We ran transition-state theory on r2SCAN+rVV10 on the reaction Ru(EtCp)(dmpd) → C14H19Ru* + H* (by C-H scission; Ru(EtCp)(dmpd) = (2,4-dimethylpentadienyl)(ethylcyclopentadienyl)ruthenium) at a full inhibitor layer of ethanol (bound by EtOH → C2H5O* + ½ H2; 5.7 per nm²), less one molecule per cell, on clean (0001) facet of Ru (A = 1.57 nm², P = 10 Pa) (remark: not checked against measurements; assumes that the H is carried off; the inhibitors move aside, over an unknown barrier; with estimated vibrations) and found that its log10 of the net rate per site in s⁻¹ at 150 °C, for this reaction in the absence of competing ones is -7.5, its log10 of the net rate per site in s⁻¹ at 250 °C, for this reaction in the absence of competing ones is -6.3 and its log10 of the net rate per site in s⁻¹ at 350 °C, for this reaction in the absence of competing ones is -5.4.